DFT results

Calculations on Zn substituting for Ag (Zn_{Ag}) in AgTi2 (I4/mmm) (1-in-9 replacement) with DFT (LDA) (remark: doubtful: it includes the strain energy of another functional's geometry) yield a substitution energy of -0.19 eV. Calculations on V substituting for W in C15 HfW2 (Fd-3m) (1 in 16) with DFT-PBE yield a substitution energy of 0.02 eV. Calculations on In substituting for Si (In_{Si}) (site 3 of 3) in 6H-silicon carbide (P63mc) (1-in-24 replacement) with RPBE (remark: doubtful: it includes the strain energy of another functional's geometry) yield a substitution energy of 4.18 eV. With DFT-PBE, we obtain for S substituting for N (S_{N}) (site 4 of 6) in Al3GaIn2N6 (P3m1) (1-in-18 replacement) a substitution energy of 1.53 eV. With PBE+D3(BJ), we obtain for P substituting for S (P_{S}) (next to 3 Mo) in MoTiS4 (P-6m2) (1-in-16 replacement) a substitution energy of 1.71 eV. With DFT (LDA), we obtain for Al substituting for Zn (Al_{Zn}) (site 4 of 4) in ordered Mg0.375Zn0.625O (Cm) (1-in-10 replacement) (remark: doubtful: it includes the strain energy of another functional's geometry) a substitution energy of -2.63 eV. With PET-OMat-S+D3(BJ) (machine-learned potential), we obtain for Mg substituting for Na (Mg_{Na}) in In3SrNaP4 (P-43m) (1-in-4 replacement) a substitution energy of -1.12 eV. Calculations on In substituting for Si (In_{Si}) (site 1 of 4) in GeSi4C4Sn (Cm) (1-in-12 replacement) with DFT-PBE yield a substitution energy of 1.36 eV.